{"compound": "LaBN₂", "space_group": "P1̄", "method": "r2SCAN meta-GGA", "magnetization M [μB/atom]": 0.0}
{"compound": "NbTaHfScC₄", "space_group": "P2/m", "method": "r2SCAN meta-GGA", "magnetization M [μB/atom]": 0.0}
{"compound": "Ta₂Al₂Li₂O₉", "space_group": "P3̄c1", "method": "r2SCAN meta-GGA", "magnetization M [μB/atom]": 0.0}
{"compound": "Nb₃BiNa₄O₁₂", "space_group": "R3̄", "method": "r2SCAN meta-GGA", "magnetization M [μB/atom]": 0.0}
{"compound": "Ni₂WTa₃N", "space_group": "I4₁/amd", "method": "r2SCAN meta-GGA", "magnetization M [μB/atom]": 0.0}
{"compound": "CsTi27Mo6C30O6", "space_group": "P-31m", "method": "r2SCAN meta-GGA", "magnetization M [μB/atom]": 0.0}
{"compound": "Lu₂CTe", "space_group": "R3̄m", "method": "r2SCAN meta-GGA", "magnetization M [μB/atom]": 0.0}
{"compound": "Mo₂Nb₃Ge₃C", "space_group": "P6₃/mcm", "method": "r2SCAN meta-GGA", "magnetization M [μB/atom]": 0.0}
{"compound": "W₃TaCsTe₂S₆", "space_group": "P6̄m2", "method": "r²SCAN+rVV10", "magnetization M [μB/atom]": 0.0}
{"compound": "Nb₁₀Ta₆Ti₂LiC₁₅S₆", "space_group": "C2/m", "method": "r2SCAN meta-GGA", "magnetization M [μB/atom]": 0.0}
{"compound": "V₂Mg₄O₉", "space_group": "P3̄c1", "method": "r2SCAN meta-GGA", "magnetization M [μB/atom]": 0.0}
{"compound": "PdIn₇V₇O₃₂S", "space_group": "P1", "method": "r²SCANh", "magnetization M [μB/atom]": 0.0}
{"compound": "TlHg₂Ca₄CsC₁₆", "space_group": "P3̄m1", "method": "r²SCAN+rVV10", "magnetization M [μB/atom]": 0.0}
{"compound": "AlNdCaO₄", "space_group": "P4/nmm", "method": "HSE06 hybrid DFT", "remark": "4f moments left out", "magnetization M [μB/atom]": 0.0}
{"compound": "LiP3H2", "space_group": "P6122", "method": "HSEsol", "magnetization M [μB/atom]": 0.0}
{"compound": "ReGaO₅", "space_group": "I4̄", "method": "r2SCAN meta-GGA", "magnetization M [μB/atom]": 0.0}
{"compound": "Sr₂LiSi₃", "space_group": "Fddd", "method": "r2SCAN meta-GGA", "magnetization M [μB/atom]": 0.0}
{"compound": "TlZrSc₂P₂Se₂", "space_group": "R3̄m", "method": "r2SCAN meta-GGA", "magnetization M [μB/atom]": 0.0}
{"compound": "W5RuOsIr5", "space_group": "P2/m", "method": "r2SCAN meta-GGA", "magnetization M [μB/atom]": 0.0}
{"compound": "Ta3Ru", "space_group": "Immm", "method": "r2SCAN meta-GGA", "magnetization M [μB/atom]": 0.0}
{"compound": "rock-salt scandium monoselenide", "method": "r2SCAN meta-GGA", "magnetization M [μB/atom]": 0.0}
{"compound": "lanthanum monosilicide (LaSi)", "space_group": "Cmcm", "method": "r²SCAN+rVV10", "magnetization M [μB/atom]": 0.0}
{"compound": "HfSi3S8", "space_group": "P21", "method": "r²SCAN+rVV10", "magnetization M [μB/atom]": 0.0}
{"compound": "Hf₈TaTlGa₂C₆Bi₂", "space_group": "R3̄m", "method": "r²SCAN+rVV10", "magnetization M [μB/atom]": 0.0}